Simulation summary

Within DFT (PBEsol), CaAlSnGe2 [Cm] (remark: doubtful: the cell and its end members may not have kept one structure) is found to have a mixing energy relative to CaAl2Ge2 and CaSn2Ge2 in the P-3m1 structure of 63.38 meV atom⁻¹.